Calculations on Sc6AgIn5 [No. 65] with r²SCAN yield a number of 3d electrons per scandium atom in filled states of 1.9, a centre of gravity of the occupied Sc 3d states with respect to the Fermi energy of -1.42 eV, a number of 4d electrons per silver atom in filled states of 9.7, a centre of gravity of the occupied Ag 4d states with respect to the Fermi energy of -5.02 eV, a number of 5s electrons per indium atom in filled states of 1.2 and a centre of gravity of the occupied In 5s states with respect to the Fermi energy of -5.90 eV.